formula; case; functional; remark; result
amorphous In-Ga-Zn-O (In:Ga:Zn = 10:1:1); In atom (bonded to 5 O at 2.08 to 2.20 Å), pristine, quenched model 2; r²SCAN; "such values missed their lab check, which had only other elements; a learned potential made the glass"; "¹¹⁵In quadrupolar coupling constant C_Q 173 MHz; electric field gradient asymmetry parameter 0.68"
amorphous In-Ga-Zn-O (In:Ga:Zn = 1:3:2); "In atom (bonded to 5 O; to 6 O without the defect; 2.50 Å from the defect) at an O vacancy (charge +2; the missing O was bonded to 2 In and 1 Zn; nearest metals In at 2.2 Å, In at 2.5 Å, Zn at 2.7 Å, Ga at 3.4 Å and Ga at 3.5 Å)"; LAK on r2SCAN geometries; "such values missed their lab check, which had only other elements; a learned potential made the glass; includes a lasting rearrangement of the glass"; ¹¹⁵In quadrupolar coupling constant C_Q -148 MHz
In-Ga-O in the amorphous phase (In:Ga at. ratio 1:2); "In atom (bonded to 5 O; to 6 O without the defect; 3.72 Å from the defect) at an O vacancy (charge +2; the missing O was bonded to 4 In; nearest metals In at 2.0 Å, In at 2.2 Å, In at 2.5 Å, Ga at 3.2 Å and In at 3.5 Å)"; r²SCAN; "such values missed their lab check, which had only other elements; a learned potential made the glass; includes a lasting rearrangement of the glass"; "¹¹⁵In quadrupolar coupling constant C_Q -411 MHz; electric field gradient asymmetry parameter 0.42"
In-Ga-O in the amorphous phase (In:Ga at. ratio 3:1); "In atom (bonded to 6 O; 3.36 Å from the defect) at interstitial H (charge -1; as H on metal; nearest metals In at 1.9 Å, In at 2.0 Å, In at 3.2 Å, In at 3.4 Å and In at 3.5 Å)"; HSE06 on r2SCAN geometries; "such values missed their lab check, which had only other elements; a learned potential made the glass; usually not the lowest form at this charge"; ¹¹⁵In quadrupolar coupling constant C_Q 321 MHz
amorphous In-Ga-Zn oxide (In:Ga:Zn = 5:1:3); In atom (bonded to 5 O at 2.06 to 2.22 Å), defect-free, quenched sample 4; HSE06 on r2SCAN geometries; "such values missed their lab check, which had only other elements; a learned potential made the glass; the sign means little, as η is near 1"; ¹¹⁵In quadrupolar coupling constant C_Q 284 MHz
a-InGaZnO4 cooled at a rate of 270 × 10¹² K/s; "In atom (with a share of the trapped electrons; neighbours O at 2.17, 2.23, 2.35 and 2.37 Å; nearest metal Ga at 2.71 Å; 1.99 Å from the defect) at an O vacancy (charge 0; the missing O was bonded to 1 In and 2 Ga; nearest metals Ga at 1.7 Å, In at 2.0 Å, Ga at 2.1 Å, Ga at 3.0 Å and Zn at 3.3 Å)"; r²SCAN; "such values missed their lab check, which had only other elements; a learned potential made the glass"; "¹¹⁵In quadrupolar coupling constant C_Q 250 MHz; electric field gradient asymmetry parameter 0.29"
amorphous In-Ga-Zn-O (In:Ga:Zn = 1:1:2); In atom (bonded to 5 O at 2.06 to 2.34 Å), pristine, quenched model 5; LAK on r2SCAN geometries; "such values missed their lab check, which had only other elements; a learned potential made the glass"; ¹¹⁵In quadrupolar coupling constant C_Q -172 MHz
In-Ga-O in the amorphous phase (In:Ga at. ratio 1:1); "In atom (neighbours O at 2.05, 2.09, 2.16, 2.22 and 2.23 Å; nearest metal In at 3.29 Å; 1.92 Å from the defect) at an O vacancy (charge +2; the missing O was bonded to 3 In; nearest metals In at 1.9 Å, In at 2.3 Å, In at 2.4 Å, In at 3.1 Å and Ga at 3.2 Å)"; HSE06 on r2SCAN geometries; "such values missed their lab check, which had only other elements; a learned potential made the glass"; "¹¹⁵In quadrupolar coupling constant C_Q 105 MHz; electric field gradient asymmetry parameter 0.79"